First-principles data

A C atom (in C5H7O2; bonded to O and 2 C; one of 2 alike) of reacted acetylacetone (enol) (split into C5H7O2 (on Al) and H (on O)) on clean amorphous Al2O3 surface (coverage 0.90 × 10¹⁴ cm⁻²) was studied in HSE06 ΔSCF on r2SCAN+rVV10 geometries (remark: one small patch, and a learned potential made the glass; other products may be lower; less sure, as electrons probably drifted into a level that the hole pulls down), where its C 1s core ionization energy (relative to the vacuum level of the surface with no adsorbate, calibrated using one experimental peak) equals 293.56 eV.

A C atom (in C4F4; bonded to F and 2 C) of reacted hexafluorobutadiene (split into C4F4 (on Hf and O) and 2 × F (on Hf)) on clean monoclinic HfO2(001) surface (coverage 0.95 × 10¹⁴ cm⁻²) was studied in PBEsol ΔSCF on r2SCAN+rVV10 geometries (remark: its lab check passed, but had no case like this; the surface is metastable, as it has a lower form; other products may be lower; less sure, as electrons probably drifted into a level that the hole pulls down), where its C 1s core ionization energy (relative to the vacuum level of the surface with no adsorbate, calibrated using one experimental peak) equals 293.08 eV.

A C atom (bonded to 3 H and N; C-N 1.45 Å; one of 3 alike) of intact adsorbed Hf(NEtMe)4 on (101) face of alpha-cristobalite (SiO2) bearing 4.9 fluorine atoms per square nanometer (coverage 0.61 × 10¹⁴ cm⁻²) was studied in PBEsol ΔSCF on r2SCAN+rVV10 geometries (remark: its lab check passed, but had no case like this), where its C 1s core ionization energy (relative to the vacuum level of the surface with no adsorbate, calibrated using one experimental peak) equals 291.11 eV.